Simulation summary

formula	case	functional	remark	outward shift of the Al atom [Å]
F-terminated α-Al2O3(0001) (10.2 F/nm²)	top Al atom (originally bonded to 3 F and 3 O) carrying 1 NH3, after surface restructuring, in a cell of 1.37 nm²	r²SCAN+rVV10	a state may be metastable; the surface has many rebuilt forms, and lower ones may exist	0.06